According to r2SCAN, an O atom (bonded to 3 Ga; 2.81 Å from the defect) at interstitial H (charge -1; as a hydroxyl; nearest metals Ga at 2.2 Å, Ga at 2.4 Å, In at 2.7 Å, In at 3.0 Å and Ga at 3.2 Å) in a-InGaO (In:Ga = 1:5) (remark: such values missed their lab check; a learned potential made the glass; metals trap two of the electrons, and in HSE06 such forms are almost never as stable as charge +1; includes a lasting rearrangement of the glass) has an electric quadrupole coupling constant C_Q of the O-17 nucleus of 7.16 MHz and a ηQ of 0.32.